Relaxed structures from a DFT study of interstitial B at the C core of the Frank partial of vacancy type in SiC (P63mc)

They can include metastable forms and reference structures, such as a clean host or a free molecule. Learned potentials proposed many of the starting structures, and made any amorphous part.

The defect in the dipole's cell (BC360Si360, charge -1), relaxed in r2SCAN:
721
Lattice="15.9459 -19.0004 0.0069 16.0182 19.0004 0.1043 0 0 12.3107" pbc="T T T"
C 14.229 -6.505 0.033
Si 16.007 -5.933 0.046
C 10.815 -3.788 0.033
Si 12.622 -3.376 0.049
Si 9.179 0.927 0.045
C 8.944 2.813 0.04
Si 7.11 5.749 0.039
C 19.5 -6.537 0.055
Si 21.253 -5.858 0.06
C 16.065 -4.064 0.062
C 21.271 -3.994 0.074
Si 17.82 -3.436 0.075
C 17.893 -1.563 0.102
C 12.739 -1.545 0.067
Si 11.021 -0.934 0.057
Si 16.151 -0.94 0.089
Si 21.371 -0.912 0.123
C 11.01 0.863 0.06
C 16.121 0.926 0.108
Si 14.375 1.536 0.083
C 14.283 3.398 0.076
C 19.488 3.421 0.117
Si 10.704 3.712 0.055
Si 21.242 3.988 0.125
Si 16.022 4.051 0.091
C 10.676 5.582 0.055
C 21.271 5.846 0.098
C 16.006 5.926 0.085
Si 12.448 6.359 0.067
Si 17.768 6.573 0.093
C 12.471 8.242 0.066
C 17.775 8.468 0.086
Si 19.541 1.552 0.172
C 21.276 0.916 0.267
C 25.259 0.46 1.348
C 16.759 -16.737 1.525
C 13.228 -14.045 1.524
Si 15.025 -13.486 1.539
C 9.736 -11.124 1.533
Si 13.294 -10.837 1.547
C 7.963 -8.432 1.537
C 6.216 -5.697 1.529
Si 8.075 -5.422 1.548
C 8.173 -3.62 1.479
C 2.613 -2.878 1.519
Si 4.426 -2.248 1.544
Si 24.239 -1.105 1.53
Si 0.756 0.337 1.502
Si 27.18 0.526 1.497
Si 2.637 2.909 1.538
C 18.601 -14.169 1.554
Si 20.387 -13.468 1.562
C 15.048 -11.571 1.555
C 20.397 -11.55 1.573
Si 18.607 -10.974 1.569
C 18.61 -9.08 1.578
C 13.291 -8.951 1.557
C 23.937 -8.742 1.588
Si 16.844 -8.452 1.572
Si 22.133 -8.294 1.588
Si 11.542 -8.186 1.551
C 16.867 -6.565 1.585
C 22.135 -6.428 1.597
C 11.57 -6.313 1.564
Si 13.378 -5.856 1.576
Si 18.63 -5.931 1.595
Si 23.882 -5.707 1.59
C 18.67 -4.06 1.611
C 13.454 -4.009 1.595
C 23.858 -3.888 1.587
Si 15.221 -3.427 1.605
Si 20.415 -3.4 1.619
Si 9.938 -3.121 1.577
Si 25.51 -2.977 1.588
C 29.113 -2.936 1.582
C 15.307 -1.562 1.623
C 10.028 -1.269 1.605
Si 13.575 -0.936 1.611
Si 18.748 -0.935 1.646
C 4.393 -0.296 1.575
C 30.87 -0.303 1.584
C 8.797 -0.19 1.613
C 13.553 0.91 1.618
Si 11.794 1.468 1.602
C 6.286 2.39 1.584
C 27.357 2.514 1.581
Si 29.177 3.023 1.606
Si 8.016 3.293 1.587
C 11.657 3.291 1.595
C 16.891 3.437 1.632
Si 23.87 3.792 1.575
Si 13.392 3.971 1.61
Si 18.636 4.056 1.649
C 8.021 5.213 1.582
C 23.929 5.635 1.595
C 13.363 5.827 1.609
C 18.638 5.932 1.635
Si 25.751 5.986 1.616
Si 9.769 6.084 1.593
Si 15.12 6.53 1.62
Si 20.413 6.507 1.636
C 9.801 7.974 1.592
Si 7.988 8.378 1.581
C 15.128 8.419 1.616
C 20.423 8.389 1.63
Si 23.997 8.692 1.63
Si 13.333 8.934 1.605
Si 18.665 9.087 1.623
C 13.33 10.837 1.598
C 18.662 10.991 1.617
Si 11.523 11.295 1.59
Si 22.217 11.398 1.629
Si 16.876 11.642 1.609
C 11.509 13.211 1.585
C 16.864 13.564 1.601
Si 13.231 14.086 1.586
Si 18.667 14.198 1.616
Si 14.971 16.758 1.591
C 20.507 -1.541 1.653
C 7.38 -0.83 1.682
C 18.699 0.928 1.695
Si 16.959 1.56 1.65
C 22.085 3.357 1.669
Si 22.166 1.514 1.848
Si 6.103 0.47 2.068
Si 7.268 -2.595 2.843
Si 24.474 1.27 2.831
C 14.025 -16.691 3.04
C 5.387 -2.976 3.031
Si 15.855 -16.087 3.062
C 15.903 -14.163 3.078
Si 17.7 -13.533 3.092
Si 12.379 -13.309 3.064
C 17.718 -11.617 3.104
C 12.391 -11.401 3.082
Si 15.946 -10.964 3.097
Si 21.266 -10.86 3.116
Si 10.647 -10.598 3.075
C 15.953 -9.073 3.107
C 21.265 -8.976 3.123
C 10.629 -8.72 3.086
Si 14.198 -8.378 3.101
Si 19.486 -8.42 3.12
Si 24.811 -8.038 3.129
Si 8.878 -7.914 3.088
C 14.229 -6.504 3.115
C 19.5 -6.535 3.132
C 24.815 -6.167 3.129
C 8.896 -6.051 3.108
Si 16.008 -5.932 3.125
Si 21.253 -5.858 3.137
Si 10.708 -5.625 3.106
Si 26.535 -5.27 3.13
Si 5.355 -4.937 3.058
C 16.065 -4.064 3.143
C 10.785 -3.766 3.127
Si 12.603 -3.367 3.134
Si 23.006 -3.314 3.124
C 26.502 -3.341 3.126
Si 28.163 -2.336 3.114
C 23.167 -1.418 3.098
Si 11.025 -0.913 3.147
C 1.648 -0.305 3.055
C 28.05 -0.274 3.062
Si 3.457 0.343 3.092
Si 29.943 0.356 3.114
C 11.02 0.882 3.148
C 3.541 2.288 3.087
C 8.953 2.825 3.13
Si 5.345 3.038 3.111
C 24.69 3.086 3.095
Si 26.536 3.315 3.127
C 14.288 3.4 3.149
Si 10.711 3.716 3.134
C 5.346 4.959 3.102
C 10.678 5.586 3.134
Si 7.108 5.766 3.115
Si 23.071 6.317 3.147
Si 12.451 6.361 3.145
C 7.128 7.671 3.118
C 12.472 8.244 3.143
Si 10.665 8.676 3.132
C 10.674 10.56 3.128
C 15.989 10.985 3.148
Si 14.188 11.551 3.137
C 14.162 13.493 3.128
Si 15.946 14.193 3.139
C 15.9 16.121 3.138
C 21.271 -3.993 3.151
Si 17.821 -3.436 3.154
C 17.898 -1.564 3.178
C 12.738 -1.538 3.151
Si 16.157 -0.939 3.164
Si 21.37 -0.912 3.2
Si 9.182 0.937 3.175
C 16.132 0.926 3.18
Si 14.392 1.539 3.152
Si 19.538 1.551 3.249
C 19.486 3.421 3.194
Si 21.242 3.988 3.202
Si 16.026 4.053 3.167
C 26.598 5.233 3.152
C 21.271 5.846 3.177
C 16.008 5.928 3.161
Si 17.769 6.575 3.17
C 23.078 8.185 3.167
C 17.776 8.47 3.163
Si 21.329 8.954 3.17
Si 15.998 9.08 3.155
C 21.32 10.843 3.171
Si 19.559 11.601 3.16
C 19.559 13.523 3.155
Si 17.719 16.767 3.159
C 21.274 0.916 3.344
Si 6.123 0.513 4.44
C 25.259 0.46 4.425
C 16.751 -16.735 4.605
C 18.597 -14.161 4.634
C 13.228 -14.042 4.601
Si 15.025 -13.484 4.617
Si 20.378 -13.448 4.648
C 15.046 -11.568 4.632
C 9.733 -11.119 4.611
Si 18.604 -10.968 4.647
Si 13.292 -10.833 4.624
C 13.287 -8.947 4.635
C 7.955 -8.418 4.617
Si 16.843 -8.449 4.65
Si 11.537 -8.174 4.629
C 11.562 -6.3 4.643
C 6.198 -5.665 4.603
Si 8.013 -5.221 4.596
C 8.044 -3.319 4.551
Si 9.86 -3.041 4.644
C 2.653 -2.876 4.584
Si 4.504 -2.254 4.604
Si 24.238 -1.105 4.607
C 4.377 -0.301 4.626
Si 0.741 0.338 4.588
Si 27.179 0.526 4.574
Si 2.627 2.917 4.62
C 20.394 -11.537 4.653
C 18.609 -9.076 4.656
C 23.937 -8.739 4.666
Si 22.132 -8.292 4.665
C 16.869 -6.564 4.662
C 22.135 -6.427 4.674
Si 13.373 -5.851 4.654
Si 18.63 -5.93 4.672
Si 23.882 -5.707 4.668
C 18.671 -4.059 4.689
C 13.444 -4.004 4.672
C 23.858 -3.887 4.665
Si 15.218 -3.426 4.683
Si 20.416 -3.4 4.696
Si 25.509 -2.977 4.665
C 29.113 -2.936 4.661
C 15.317 -1.562 4.699
C 20.508 -1.541 4.731
C 10.041 -1.209 4.699
Si 13.59 -0.931 4.685
Si 18.748 -0.936 4.724
C 30.862 -0.303 4.665
C 13.589 0.913 4.685
Si 11.847 1.486 4.667
Si 16.959 1.56 4.729
C 6.264 2.472 4.662
C 27.357 2.514 4.659
Si 29.176 3.024 4.683
Si 8.013 3.326 4.66
C 11.674 3.306 4.669
C 16.891 3.437 4.711
C 22.085 3.357 4.746
Si 23.871 3.792 4.652
Si 13.403 3.979 4.686
Si 18.635 4.056 4.727
C 8.018 5.235 4.658
C 23.929 5.634 4.673
C 13.37 5.833 4.686
C 18.638 5.933 4.712
Si 25.75 5.989 4.694
Si 9.771 6.092 4.67
Si 15.124 6.533 4.697
Si 20.413 6.509 4.714
C 9.801 7.979 4.67
Si 7.987 8.383 4.66
C 15.129 8.421 4.693
C 20.422 8.391 4.708
Si 23.995 8.703 4.71
Si 13.335 8.936 4.682
Si 18.664 9.087 4.704
C 13.331 10.838 4.675
C 18.66 10.988 4.7
Si 11.523 11.295 4.667
Si 22.224 11.422 4.709
Si 16.876 11.643 4.688
C 11.509 13.212 4.662
C 16.865 13.566 4.681
Si 13.231 14.086 4.664
Si 18.671 14.198 4.693
Si 14.971 16.757 4.67
C 8.826 -0.098 4.776
C 18.698 0.928 4.773
Si 22.165 1.514 4.925
C 7.43 -0.514 5.325
Si 24.474 1.27 5.909
C 14.022 -16.691 6.118
Si 15.851 -16.085 6.14
Si 12.378 -13.305 6.141
Si 8.86 -7.86 6.149
Si 5.367 -4.896 6.142
C 5.392 -2.935 6.149
C 1.662 -0.302 6.126
C 28.046 -0.274 6.14
Si 3.491 0.344 6.147
C 15.902 -14.16 6.156
Si 17.698 -13.528 6.171
C 17.718 -11.613 6.183
C 12.387 -11.395 6.159
Si 15.945 -10.963 6.175
Si 21.264 -10.855 6.197
Si 10.64 -10.585 6.151
C 15.952 -9.071 6.184
C 21.264 -8.973 6.202
C 10.615 -8.699 6.159
Si 14.198 -8.376 6.176
Si 19.485 -8.418 6.198
Si 24.811 -8.037 6.207
C 14.231 -6.503 6.188
C 19.5 -6.534 6.21
C 24.814 -6.167 6.207
C 8.858 -5.957 6.155
Si 16.008 -5.932 6.201
Si 21.254 -5.857 6.215
Si 10.691 -5.595 6.172
Si 26.535 -5.27 6.207
C 16.066 -4.063 6.218
C 21.271 -3.993 6.229
C 10.749 -3.739 6.188
Si 12.585 -3.357 6.205
Si 17.821 -3.436 6.231
Si 23.006 -3.314 6.202
C 26.501 -3.341 6.204
Si 7.224 -2.317 6.163
Si 28.161 -2.337 6.191
C 12.761 -1.534 6.223
C 23.167 -1.418 6.176
Si 11.06 -0.889 6.214
Si 16.158 -0.939 6.244
Si 29.937 0.356 6.193
C 11.129 0.908 6.217
Si 9.335 1.054 6.203
Si 14.392 1.54 6.239
C 3.54 2.29 6.157
C 8.979 2.876 6.197
Si 5.339 3.041 6.175
C 24.69 3.086 6.172
Si 26.537 3.316 6.204
C 14.289 3.402 6.231
Si 10.732 3.737 6.211
Si 16.026 4.053 6.247
C 5.339 4.972 6.181
C 26.598 5.234 6.229
C 10.687 5.598 6.211
Si 7.102 5.774 6.194
C 16.009 5.928 6.24
Si 23.07 6.317 6.222
Si 12.456 6.367 6.223
Si 17.769 6.574 6.248
C 7.127 7.677 6.197
C 12.474 8.248 6.221
C 23.075 8.184 6.24
C 17.774 8.468 6.242
Si 10.666 8.678 6.21
Si 21.329 8.959 6.245
Si 15.999 9.081 6.233
C 10.674 10.561 6.206
C 21.322 10.851 6.245
C 15.988 10.986 6.226
Si 14.188 11.552 6.215
Si 19.564 11.609 6.238
C 14.163 13.494 6.206
C 19.568 13.536 6.235
Si 15.948 14.195 6.217
C 15.912 16.123 6.212
Si 17.744 16.771 6.229
C 17.898 -1.564 6.257
Si 21.37 -0.912 6.278
C 16.132 0.927 6.263
Si 19.537 1.551 6.327
C 19.486 3.421 6.272
Si 21.242 3.987 6.28
C 21.27 5.845 6.254
C 21.274 0.916 6.422
C 7.427 -0.511 7.058
C 25.258 0.46 7.504
C 8.82 -0.099 7.623
C 16.751 -16.735 7.68
C 18.597 -14.161 7.711
C 13.228 -14.042 7.678
Si 15.025 -13.484 7.695
Si 20.378 -13.448 7.725
C 15.046 -11.568 7.71
C 20.394 -11.536 7.735
C 9.733 -11.119 7.685
Si 18.604 -10.968 7.726
Si 13.292 -10.833 7.701
C 18.609 -9.076 7.734
C 13.287 -8.946 7.71
C 23.937 -8.739 7.745
C 7.955 -8.417 7.676
Si 16.843 -8.449 7.727
Si 22.132 -8.292 7.744
Si 11.537 -8.173 7.697
C 16.869 -6.564 7.739
C 11.562 -6.299 7.702
Si 13.373 -5.851 7.723
C 6.199 -5.664 7.684
Si 23.881 -5.707 7.746
Si 8.013 -5.221 7.711
C 13.444 -4.004 7.738
C 23.858 -3.887 7.743
Si 9.862 -3.041 7.732
Si 25.509 -2.977 7.743
C 2.654 -2.875 7.674
C 29.113 -2.936 7.735
Si 4.506 -2.25 7.687
C 10.04 -1.209 7.724
Si 24.238 -1.105 7.685
C 4.377 -0.295 7.673
C 30.862 -0.303 7.739
Si 0.741 0.338 7.654
Si 27.179 0.526 7.653
C 6.263 2.478 7.692
C 27.356 2.514 7.737
Si 2.627 2.918 7.689
Si 8.012 3.328 7.727
Si 23.871 3.792 7.73
C 8.018 5.236 7.734
C 23.929 5.634 7.749
Si 9.771 6.093 7.747
C 9.801 7.98 7.748
Si 7.987 8.383 7.739
Si 11.523 11.296 7.746
C 11.509 13.212 7.74
Si 13.231 14.086 7.741
Si 14.972 16.757 7.742
C 22.134 -6.427 7.753
Si 18.63 -5.93 7.75
C 18.671 -4.059 7.766
Si 15.218 -3.426 7.755
Si 20.416 -3.4 7.774
C 8.046 -3.32 7.777
C 15.317 -1.562 7.78
C 20.507 -1.541 7.809
Si 13.59 -0.931 7.768
Si 18.748 -0.936 7.803
C 13.59 0.914 7.784
Si 11.848 1.488 7.77
Si 16.959 1.56 7.811
Si 29.176 3.024 7.761
C 11.674 3.307 7.757
C 16.891 3.437 7.791
C 22.085 3.357 7.824
Si 13.404 3.979 7.769
Si 18.635 4.056 7.806
C 13.37 5.833 7.765
C 18.638 5.933 7.791
Si 25.75 5.989 7.769
Si 15.124 6.533 7.776
Si 20.413 6.509 7.79
C 15.129 8.422 7.771
C 20.422 8.391 7.783
Si 23.995 8.704 7.775
Si 13.335 8.936 7.761
Si 18.664 9.087 7.78
C 13.331 10.838 7.754
C 18.66 10.988 7.775
Si 22.224 11.422 7.784
Si 16.876 11.643 7.766
C 16.865 13.566 7.759
Si 18.671 14.199 7.772
Si 6.117 0.52 7.904
C 18.698 0.928 7.853
Si 22.164 1.514 8.003
Si 24.474 1.27 8.987
C 14.025 -16.691 9.196
Si 15.855 -16.088 9.219
C 15.903 -14.163 9.234
Si 12.379 -13.309 9.218
C 12.391 -11.401 9.236
Si 10.647 -10.597 9.226
C 10.628 -8.72 9.232
Si 8.878 -7.912 9.211
C 8.896 -6.049 9.203
Si 10.708 -5.624 9.238
Si 5.356 -4.934 9.227
C 1.648 -0.305 9.196
C 28.05 -0.274 9.218
Si 3.456 0.344 9.202
Si 9.185 0.94 9.225
C 3.541 2.289 9.227
Si 5.344 3.041 9.238
C 24.689 3.086 9.25
Si 17.7 -13.533 9.25
C 17.719 -11.617 9.262
Si 15.946 -10.964 9.253
Si 21.266 -10.86 9.278
C 15.953 -9.073 9.261
C 21.265 -8.976 9.281
Si 14.198 -8.378 9.252
Si 19.486 -8.42 9.277
Si 24.811 -8.038 9.285
C 14.23 -6.504 9.261
C 19.5 -6.535 9.288
C 24.815 -6.167 9.285
Si 16.008 -5.932 9.277
Si 21.253 -5.858 9.293
Si 26.535 -5.27 9.285
C 16.066 -4.064 9.293
C 21.271 -3.993 9.307
C 10.785 -3.765 9.25
Si 12.603 -3.366 9.276
Si 17.821 -3.436 9.307
Si 23.006 -3.314 9.28
C 26.502 -3.341 9.281
C 5.389 -2.972 9.266
Si 28.163 -2.336 9.268
C 17.898 -1.564 9.336
C 12.738 -1.537 9.295
C 23.167 -1.418 9.254
Si 11.024 -0.911 9.278
Si 16.157 -0.939 9.324
Si 29.943 0.356 9.271
C 11.022 0.883 9.283
C 16.132 0.927 9.347
Si 14.392 1.539 9.325
C 8.954 2.827 9.262
Si 26.536 3.315 9.282
C 14.288 3.401 9.313
Si 10.711 3.716 9.287
Si 16.026 4.053 9.326
C 5.345 4.961 9.26
C 26.598 5.234 9.305
C 10.678 5.586 9.288
Si 7.108 5.767 9.273
C 21.271 5.846 9.331
C 16.008 5.928 9.318
Si 23.071 6.318 9.298
Si 12.451 6.361 9.3
Si 17.769 6.575 9.327
C 7.128 7.671 9.277
C 12.472 8.244 9.299
C 23.078 8.185 9.312
C 17.776 8.47 9.32
Si 10.665 8.676 9.289
Si 21.329 8.954 9.319
Si 15.998 9.081 9.311
C 10.674 10.56 9.284
C 21.32 10.844 9.32
C 15.989 10.985 9.304
Si 14.188 11.551 9.293
Si 19.56 11.602 9.316
C 14.162 13.493 9.284
C 19.56 13.525 9.315
Si 15.946 14.193 9.294
C 15.9 16.121 9.286
Si 17.72 16.767 9.299
Si 21.37 -0.912 9.356
Si 19.538 1.551 9.406
C 19.486 3.421 9.35
Si 21.242 3.988 9.357
Si 7.269 -2.59 9.48
C 21.274 0.916 9.5
Si 6.1 0.473 10.269
C 25.26 0.46 10.581
C 2.613 -2.877 10.738
Si 4.427 -2.247 10.747
C 7.379 -0.819 10.673
C 4.387 -0.297 10.725
Si 0.756 0.337 10.741
Si 27.18 0.526 10.73
C 16.759 -16.737 10.76
C 18.601 -14.169 10.791
C 13.228 -14.045 10.756
Si 15.025 -13.486 10.772
Si 20.387 -13.468 10.811
C 15.048 -11.571 10.787
C 20.397 -11.55 10.815
C 9.736 -11.124 10.763
Si 18.607 -10.974 10.804
Si 13.294 -10.837 10.778
C 18.61 -9.08 10.811
C 13.291 -8.951 10.787
C 23.937 -8.742 10.823
Si 16.843 -8.451 10.805
C 7.963 -8.432 10.756
Si 22.133 -8.294 10.822
Si 11.542 -8.186 10.775
C 16.867 -6.565 10.817
C 22.135 -6.428 10.83
C 11.57 -6.312 10.781
Si 13.378 -5.856 10.8
Si 18.63 -5.931 10.828
C 6.216 -5.696 10.759
Si 23.882 -5.707 10.824
Si 8.075 -5.42 10.762
C 18.67 -4.06 10.844
C 13.454 -4.009 10.815
C 23.858 -3.888 10.82
Si 15.222 -3.427 10.832
Si 9.938 -3.12 10.801
Si 25.51 -2.977 10.821
C 29.113 -2.936 10.814
C 10.028 -1.267 10.815
Si 24.239 -1.105 10.763
Si 13.575 -0.935 10.841
C 30.87 -0.303 10.821
C 8.797 -0.185 10.779
Si 11.795 1.468 10.833
C 6.283 2.391 10.769
C 27.357 2.514 10.814
Si 2.637 2.909 10.772
Si 29.177 3.023 10.839
Si 8.014 3.293 10.8
C 11.658 3.292 10.832
Si 23.87 3.792 10.807
Si 13.392 3.971 10.846
C 8.021 5.213 10.81
C 23.929 5.635 10.827
C 13.364 5.827 10.842
Si 25.751 5.986 10.847
Si 9.769 6.084 10.824
C 9.801 7.974 10.825
Si 7.988 8.379 10.817
C 15.128 8.419 10.849
Si 13.333 8.934 10.839
C 13.33 10.837 10.831
Si 11.523 11.295 10.823
Si 16.876 11.642 10.845
C 11.509 13.211 10.818
C 16.864 13.564 10.839
Si 13.231 14.086 10.819
Si 18.668 14.198 10.849
Si 14.971 16.758 10.822
C 8.17 -3.618 10.855
Si 20.415 -3.4 10.852
C 15.307 -1.561 10.855
C 20.507 -1.541 10.887
Si 18.748 -0.935 10.882
C 13.553 0.91 10.851
C 18.698 0.928 10.932
Si 16.959 1.56 10.89
C 16.891 3.437 10.869
C 22.085 3.357 10.902
Si 18.636 4.056 10.884
C 18.638 5.932 10.868
Si 15.12 6.53 10.853
Si 20.413 6.508 10.868
C 20.423 8.389 10.861
Si 23.997 8.693 10.854
Si 18.665 9.087 10.86
C 18.662 10.991 10.857
Si 22.217 11.398 10.864
Si 22.166 1.514 11.08
Si 24.475 1.27 12.064
C 14.026 -16.692 12.273
Si 15.856 -16.088 12.296
C 15.903 -14.164 12.311
Si 17.7 -13.535 12.327
Si 12.38 -13.311 12.296
C 17.718 -11.619 12.338
C 12.394 -11.405 12.315
Si 15.946 -10.966 12.33
Si 10.651 -10.607 12.306
C 15.953 -9.074 12.34
C 10.639 -8.733 12.315
Si 14.198 -8.379 12.332
Si 8.891 -7.947 12.305
C 8.919 -6.099 12.311
Si 10.723 -5.646 12.327
Si 5.406 -4.89 12.298
B 7.893 -3.2 12.322
C 5.323 -2.834 12.304
Si 28.163 -2.336 12.347
Si 6.906 -1.626 12.324
C 23.168 -1.418 12.331
C 1.691 -0.304 12.282
C 28.05 -0.274 12.295
Si 3.537 0.347 12.303
Si 29.943 0.355 12.348
C 3.557 2.275 12.313
Si 5.371 2.953 12.33
C 24.689 3.086 12.328
C 5.361 4.914 12.337
Si 21.269 -10.863 12.352
C 21.267 -8.978 12.357
Si 19.487 -8.422 12.354
Si 24.811 -8.039 12.362
C 24.815 -6.167 12.362
Si 26.536 -5.27 12.363
Si 23.006 -3.314 12.357
C 26.502 -3.341 12.359
Si 26.536 3.315 12.36
C 26.598 5.232 12.384
Si 23.071 6.316 12.378
C 7.129 7.661 12.353
C 23.079 8.184 12.395
Si 10.664 8.674 12.366
Si 21.329 8.948 12.4
Si 15.997 9.079 12.388
C 10.674 10.559 12.361
C 21.32 10.835 12.4
C 15.988 10.984 12.381
Si 14.187 11.55 12.37
Si 19.571 11.613 12.393
C 14.161 13.493 12.362
C 19.589 13.554 12.391
Si 15.945 14.194 12.372
C 15.9 16.123 12.367
Si 17.72 16.77 12.384
